Q: What does LAK on r2SCAN geometries give for a Zn atom (bonded to 4 O; 3.65 Å from the defect) at an O vacancy (charge +2; the missing O was bonded to 2 In and 1 Ga; nearest metals In at 1.4 Å, In at 2.5 Å, Zn at 2.9 Å, Ga at 3.0 Å and Zn at 3.3 Å) in non-crystalline In–Ga–Zn oxide with [In]:[Ga]:[Zn] = 5:1:3 (remark: such values missed their lab check; a learned potential made the glass; includes a lasting rearrangement of the glass)?
A: The electric quadrupole interaction constant C_Q(⁶⁷Zn) is 24.3 MHz.

Q: What does DFT-r2SCAN give for a Zn atom (bonded to 6 O; 3.85 Å from the defect) at an O vacancy (charge +2; the missing O was bonded to 2 Ga and 2 Zn; nearest metals Ga at 1.9 Å, Zn at 2.2 Å, Zn at 2.3 Å, Ga at 3.3 Å and Zn at 3.6 Å) in amorphous gallium-zinc oxide (1:1 Ga:Zn) (remark: such values missed their lab check; a learned potential made the glass; includes a lasting rearrangement of the glass)?
A: The electric quadrupole interaction constant C_Q(⁶⁷Zn) is 12.8 MHz and the electric-field-gradient (EFG) asymmetry η is 0.16.

Task: estimate the HSE06 on r2SCAN geometries result for a Zn atom (bonded to 4 O; 3.05 Å from the defect) at interstitial H (charge -1; as H on metal; nearest metals Zn at 1.7 Å, Zn at 1.7 Å, Zn at 3.1 Å, Zn at 3.1 Å and Zn at 3.3 Å) in non-crystalline In–Ga–Zn oxide with [In]:[Ga]:[Zn] = 1:3:6 (remark: such values missed their lab check; a learned potential made the glass; usually not the lowest form at this charge).
Answer: electric quadrupole interaction constant C_Q(⁶⁷Zn) 20.1 MHz

Task: estimate the HSE06 on r2SCAN geometries result for a Zn atom (bonded to 4 O; 2.73 Å from the defect) at an O vacancy (charge +2; the missing O was bonded to 1 Ga and 2 Zn; nearest metals Ga at 2.4 Å, Zn at 2.7 Å, Zn at 2.7 Å, Zn at 2.7 Å and Zn at 2.8 Å) in amorphous Ga-Zn oxide (Ga:Zn = 1:5) (remark: such values missed their lab check; a learned potential made the glass).
Answer: electric quadrupole interaction constant C_Q(⁶⁷Zn) -14.5 MHz

Q: What does r2SCAN with semicore states give for a Zn atom (bonded to 4 O at 1.88 to 2.19 Å) in non-crystalline In–Ga–Zn oxide with [In]:[Ga]:[Zn] = 2:3:1 (defect-free, melt-quenched sample 4) (remark: such values missed their lab check; a learned potential made the glass)?
A: The electric quadrupole interaction constant C_Q(⁶⁷Zn) is 35.6 MHz.

Q: What does DFT-r2SCAN give for a Zn atom (bonded to 5 O; 3.75 Å from the defect) at an O vacancy (charge +2; the missing O was bonded to 3 Ga and 1 Zn; nearest metals Ga at 2.4 Å, Ga at 2.4 Å, Ga at 2.5 Å, Zn at 2.7 Å and Zn at 3.0 Å) in amorphous gallium-zinc oxide (2:1 Ga:Zn) (remark: such values missed their lab check; a learned potential made the glass; includes a lasting rearrangement of the glass; the sign means little, as η is near 1)?
A: The electric quadrupole interaction constant C_Q(⁶⁷Zn) is -23.8 MHz and the electric-field-gradient (EFG) asymmetry η is 0.91.

Q: What does DFT-r2SCAN give for a Zn atom (bonded to 5 O; to 4 O without the defect; 2.48 Å from the defect) at interstitial H (charge +1; as a hydroxyl; nearest metals Zn at 2.5 Å, In at 2.8 Å, In at 2.9 Å, In at 3.0 Å and In at 3.0 Å) in non-crystalline In–Ga–Zn oxide with [In]:[Ga]:[Zn] = 10:1:1 (remark: such values missed their lab check; a learned potential made the glass; the structure isn't a minimum in HSE06; includes a lasting rearrangement of the glass; the sign means little, as η is near 1)?
A: The electric quadrupole interaction constant C_Q(⁶⁷Zn) is 17.0 MHz and the electric-field-gradient (EFG) asymmetry η is 0.98.

Task: estimate the HSE06 on r2SCAN geometries result for a Zn atom (bonded to 4 O; 2.67 Å from the defect) at interstitial H (charge -1; as a hydroxyl; nearest metals In at 2.4 Å, Ga at 2.5 Å, In at 2.5 Å, In at 2.6 Å and Zn at 2.7 Å) in amorphous In-Ga-Zn oxide (In:Ga:Zn = 4:1:1) (remark: such values missed their lab check; a learned potential made the glass; it may ionize in a larger cell; metals trap two of the electrons, and in HSE06 such forms are almost never as stable as charge +1; includes a lasting rearrangement of the glass).
Answer: electric quadrupole interaction constant C_Q(⁶⁷Zn) 37.8 MHz

Task: estimate the LAK on r2SCAN geometries result for a Zn atom (bonded to 4 O; 3.50 Å from the defect) at an O vacancy (charge +2; the missing O was bonded to 2 In and 2 Zn; nearest metals Zn at 2.3 Å, Zn at 2.4 Å, In at 2.4 Å, In at 2.7 Å and Zn at 2.9 Å) in amorphous indium-zinc oxide (1:5 In:Zn) (remark: such values missed their lab check; a learned potential made the glass).
Answer: electric quadrupole interaction constant C_Q(⁶⁷Zn) 21.8 MHz

Task: estimate the HSE06 on r2SCAN geometries result for a Zn atom (bonded to 5 O; 2.51 Å from the defect) at an O vacancy holding one H (charge +1; as H on metal; the missing O was bonded to 1 In, 2 Ga and 1 Zn; nearest metals Ga at 1.9 Å, In at 2.4 Å, Zn at 2.5 Å, Ga at 2.6 Å and Ga at 3.5 Å) in non-crystalline In–Ga–Zn oxide with [In]:[Ga]:[Zn] = 3:2:1 (remark: such values missed their lab check; a learned potential made the glass).
Answer: electric quadrupole interaction constant C_Q(⁶⁷Zn) 26.1 MHz

Task: estimate the LAK on r2SCAN geometries result for a Zn atom (bonded to 4 O; 3.25 Å from the defect) at an O vacancy holding one H (charge +1; as H on metal; the missing O was bonded to 1 In, 1 Ga and 1 Zn; nearest metals Ga at 1.9 Å, In at 2.1 Å, Zn at 2.2 Å, Ga at 3.5 Å and Zn at 3.6 Å) in amorphous In-Ga-Zn oxide (In:Ga:Zn = 1:4:1) (remark: such values missed their lab check; a learned potential made the glass).
Answer: electric quadrupole interaction constant C_Q(⁶⁷Zn) -19.5 MHz

Task: estimate the DFT-r2SCAN result for a Zn atom (bonded to 3 O and 1 H; to 4 O without the defect; 1.73 Å from the defect) at an O vacancy holding one H (charge +1; as H on metal; the missing O was bonded to 1 In and 2 Zn; nearest metals Zn at 1.7 Å, Zn at 1.9 Å, In at 2.2 Å, Zn at 3.3 Å and Zn at 3.5 Å) in amorphous indium-zinc oxide (1:1 In:Zn) (remark: such values missed their lab check; a learned potential made the glass).
Answer: electric quadrupole interaction constant C_Q(⁶⁷Zn) -8.8 MHz and electric-field-gradient (EFG) asymmetry η 0.83

Task: estimate the LAK on r2SCAN geometries result for a Zn atom (bonded to 5 O; 2.56 Å from the defect) at interstitial H (charge -1; as a hydroxyl; nearest metals Zn at 2.3 Å, Zn at 2.6 Å, In at 2.7 Å, In at 2.7 Å and In at 3.0 Å) in amorphous indium-zinc oxide (5:1 In:Zn) (remark: such values missed their lab check; a learned potential made the glass; it may ionize in a larger cell; metals trap two of the electrons, and in HSE06 such forms are almost never as stable as charge +1; includes a lasting rearrangement of the glass).
Answer: electric quadrupole interaction constant C_Q(⁶⁷Zn) 25.1 MHz

Task: estimate the HSE06 on r2SCAN geometries result for a Zn atom (with a share of the trapped electrons; neighbours O at 1.93, 2.02 and 2.17 Å; nearest metal Zn at 2.43 Å; 1.61 Å from the defect) at an O vacancy with one H 2.6 Å away (charge -1; as H on metal; the missing O was bonded to 4 Zn; the metals nearest to the vacant site are Zn at 1.5 Å, Zn at 1.6 Å, Zn at 1.8 Å, Zn at 2.1 Å and Zn at 3.5 Å) in amorphous gallium-zinc oxide (1:2 Ga:Zn) (remark: such values missed their lab check; a learned potential made the glass; metals trap two of the electrons, and in HSE06 such forms are almost never as stable as charge +1).
Answer: electric quadrupole interaction constant C_Q(⁶⁷Zn) 28.9 MHz and electric-field-gradient (EFG) asymmetry η 0.56

Q: What does LAK on r2SCAN geometries give for a Zn atom (bonded to 4 O; 2.69 Å from the defect) at an O vacancy with one H 2.5 Å away (charge -1; as H on metal; the missing O was bonded to 1 In and 3 Zn; the metals nearest to the vacant site are In at 1.6 Å, Zn at 1.8 Å, Zn at 1.8 Å, Zn at 2.1 Å and In at 3.4 Å) in amorphous indium-zinc oxide (1:2 In:Zn) (remark: such values missed their lab check; a learned potential made the glass; it may ionize in a larger cell; metals trap two of the electrons, and in HSE06 such forms are almost never as stable as charge +1)?
A: The electric quadrupole interaction constant C_Q(⁶⁷Zn) is -13.6 MHz.

Task: estimate the LAK on r2SCAN geometries result for a Zn atom (bonded to 4 O; 3.94 Å from the defect) at interstitial H (charge -1; as a hydroxyl; nearest metals Zn at 2.3 Å, Zn at 2.4 Å, Zn at 2.7 Å, In at 2.7 Å and In at 3.0 Å) in amorphous indium-zinc oxide (2:1 In:Zn) (remark: such values missed their lab check; a learned potential made the glass; it may ionize in a larger cell; metals trap two of the electrons, and in HSE06 such forms are almost never as stable as charge +1).
Answer: electric quadrupole interaction constant C_Q(⁶⁷Zn) 23.4 MHz